{"formula": "one Cu-for-Al substitution 2.9 Å deep in NiAl(100) with Al termination", "xc": "rev-vdW-DF2", "remark": "this method missed its lab check on pure metals", "segregation energy (from the like site 5.7 Å deep, negative if this site is favored) [eV]": -0.21}
{"formula": "SiH3SiH2 on silicon-terminated tetragonal MoSi2(112) with a pre-existing (CH3)3CN coverage of 2.4 per nm²", "case": "1.65 nm² surface supercell", "xc": "r2SCAN+rVV10//rev-vdW-DF2", "remark": "the same calculation in rev-vdW-DF2 missed its lab check on clean surfaces", "formation energy (against SiH4(g) and H2(g)) [eV]": -0.46}
{"formula": "diamond cubic silicon", "case": "Au_Si-C_i complex, total spin moment of 2 μB in the +1 charge state and 1 μB in the 0 charge state", "xc": "HISS", "remark": "the same atoms are lower as another defect; the spin is unsure; from an extrapolated curve; such barriers missed their lab check, and real ones can be far lower", "classical capture barrier from the configuration-coordinate curves (hole capture at charge 0) [eV]": 0.03}
{"formula": "amorphous In-Ga-Zn-O (In:Ga:Zn = 10:1:1)", "case": "In atom (with a share of the trapped electrons; neighbours O at 2.06, 2.14, 2.15 and 2.45 Å; nearest metal In at 2.85 Å; 2.05 Å from the defect) at an O vacancy (charge 0; the missing O was bonded to 3 In and 1 Zn; nearest metals In at 2.1 Å, In at 2.1 Å, Zn at 2.6 Å, In at 2.9 Å and Zn at 3.7 Å)", "xc": "r²SCAN", "remark": "a learned potential made the glass", "gain of s electrons in the atom's sphere (relative to the same atom without the defect)": 0.07}
{"formula": "isolated W adatom on Ta(100)", "xc": "transition-state theory on r2SCAN+rVV10", "remark": "this method missed its lab check on barriers", "rate per path of hopping in the easiest direction (25 °C) [s⁻¹]": 1.3e-13, "rate per path of hopping in the easiest direction (100 °C) [s⁻¹]": 1.6e-08, "rate per path of hopping in the easiest direction (250 °C) [s⁻¹]": 0.010, "rate per path of hopping in the easiest direction (400 °C) [s⁻¹]": 17}
{"formula": "H at an interstitial site in amorphous Ga-Zn oxide (Ga:Zn = 1:5 at. ratio)", "case": "sample #1 (150 atoms), Fermi level at the CBM, relative to ½H2", "xc": "r²SCAN", "remark": "a learned potential made the glass; the activation energy is too high, to judge by measurements", "lowest formation energy plus long-range migration barrier (charge +1) [eV]": 0.22}
{"formula": "rutile GeO2", "sg": "P42/mnm", "case": "N on O's site next to N on O's site, charge -1, spin 1/2, about C1 symmetry", "xc": "DD-PBE0 on HSE06 geometries", "net spin on all the Ge atoms [electrons]": -0.02, "net spin on all the N atoms [electrons]": 0.93, "net spin on all the O atoms [electrons]": 0.09}
{"formula": "amorphous oxide of Ga and Zn in the atomic ratio 1:1", "case": "H atom (neighbours Ga at 1.66 Å (which has 4 O), Zn at 1.84 Å (4 O); nearest O at 2.47 and 2.49 Å) at an O vacancy holding one H (charge -1; as H on metal; the missing O was bonded to 2 Ga and 1 Zn; nearest metals Zn at 1.7 Å, Ga at 1.9 Å, Zn at 2.5 Å, Zn at 3.0 Å and Ga at 3.1 Å)", "xc": "LAK on r2SCAN geometries", "remark": "such values missed their lab check, which had only other elements; a learned potential made the glass; metals trap two of the electrons; includes a lasting rearrangement of the glass", "quadrupole coupling C_Q of ²H [MHz]": 0.046, "field-gradient asymmetry η": 0.82}
{"formula": "the reaction CH3CH2I* → C2H5* + I* on Ru(0001) precovered with 2.9 CH2CHCH2 per nm²", "case": "1.02 nm² cell", "xc": "optB88-vdW//rev-vdW-DF2", "remark": "the same calculation in rev-vdW-DF2 missed its lab check on clean surfaces' barriers; the program warned about an electronic state; any barrier to entering the layer is left out", "energy of the transition state relative to the gas-phase reactant [eV]": -0.96}
{"formula": "amorphous In-Ga-Zn-O (In:Ga:Zn = 1:2:1)", "case": "Ga atom (bonded to 6 O; 3.99 Å from the defect) at an O vacancy with one H 2.3 Å away (charge -1; as H on metal; the missing O was bonded to 1 In, 2 Ga and 1 Zn; the metals nearest to the vacant site are Ga at 1.6 Å, In at 1.7 Å, Ga at 2.5 Å, Zn at 2.6 Å and In at 3.7 Å)", "xc": "r²SCAN", "remark": "not checked against measurements; a learned potential made the glass; metals trap two of the electrons, and in HSE06 such forms are almost never as stable as charge +1; without the cell's charged background, about 0.2 eV higher per unit of positive charge; with the core hole its sign may differ", "initial-state Ga 1s binding-energy shift (relative to its element's mean in the defect-free film) [eV]": -0.57, "initial-state Ga 1s binding-energy shift (relative to the same atom without the defect) [eV]": -0.08}
{"formula": "In_P near the interface of pseudomorphic In0.5Ga0.5As on InP(001)", "case": "in InP, 2.1 Å from interface 1, bonded to 4 In atoms", "xc": "HSE06", "remark": "one site in one model; this method missed its lab check", "effective correlation energy U (charge +1) [eV]": 0.30, "effective correlation energy U (charge 0) [eV]": 0.34, "effective correlation energy U (charge -1) [eV]": 0.40}
{"formula": "HF2⁻-induced rupture of the Si–Si bond in the model SiGe cluster Si(OH)3-Si(SiH3)(GeH3)2 in water", "case": "with 3 extra explicit water molecules and 1 M etchant, via an associative route", "xc": "ωB97M-V/SMD//B3LYP-D4", "remark": "this method missed its lab check", "Gibbs energy barrier at 25 °C (largest rise from the reactants or any minimum reached first) [kJ/mol]": 52.0, "log10 of the Eyring rate per bond in s⁻¹ (25 °C, 1 mol/L of etchant)": 3.7, "log10 of the second-order Eyring rate constant per bond in L mol⁻¹ s⁻¹ (25 °C, dilute limit)": 3.7}
{"formula": "amorphous In-Ga oxide (In:Ga = 1:1)", "case": "In atom (with a share of the trapped electrons; neighbours O at 2.11, 2.19 and 2.24 Å; nearest metal Ga at 2.62 Å; 1.77 Å from the defect) at an O vacancy holding one H (charge -1; as H on metal; the missing O was bonded to 2 In and 1 Ga; nearest metals Ga at 1.5 Å, In at 1.8 Å, In at 2.3 Å, Ga at 3.0 Å and Ga at 3.3 Å)", "xc": "r²SCAN", "remark": "such values missed their lab check, which had only other elements; a learned potential made the glass; it may ionize in a larger cell; metals trap two of the electrons, and in HSE06 such forms are almost never as stable as charge +1", "quadrupole coupling C_Q of ¹¹⁵In [MHz]": -323, "field-gradient asymmetry η": 0.41}
{"formula": "the aqueous conversion of [Y(HSO4)(H2O)8]²⁺ (tricapped trigonal prismatic, singlet, ligand bound by 1 sulfuryl O, protonated at sulfuryl O) to [Y(HSO4)(H2O)6]²⁺ (dodecahedral, singlet, ligand bound by 2 sulfuryl O, protonated at sulfuryl O)", "case": "balanced by liquid water; ligand, in any protonation state: sulfate", "xc": "ωB97M-V/SMD//B3LYP-D4 with no outer waters", "remark": "not checked against measurements", "standard Gibbs energy change at 25 °C [kJ/mol]": -3.7}
{"formula": "Ir(111), with a quarter layer of O in fcc hollows (2×2)", "case": "gain peak (mostly the bend of CH bonded to two C and Ru; the higher in wavenumber of 2 such) in the infrared difference spectrum (after less before, reacting groups only, field normal to the surface, 20 cm-1 line width) of the step Ru(EtCp)2 → C14H17Ru* + H* (Ru(EtCp)2 dissociates at a C-H bond of an ethyl's CH3), 1.0 nm² cell", "xc": "r2SCAN+rVV10", "remark": "not checked against measurements; the product may have lower forms", "infrared intensity gained (per cell, as that of one line of the same height) [km/mol]": 2.1}
{"formula": "amorphous SiO2 with a surface OH density of 4.1 nm⁻²", "case": "band of the O-H stretch of hydrogen-bonded OH bonded to Si (one mode per cell) at the reacting site after the step O-H* + SiMe3Cl → O-SiMe2Cl* + CH4, 1.5 nm² supercell", "xc": "rev-vdW-DF2", "remark": "such values missed their lab check in r2SCAN+rVV10; one small patch, and a learned potential made the glass; the product may have lower forms", "harmonic wavenumber [cm-1]": 3418}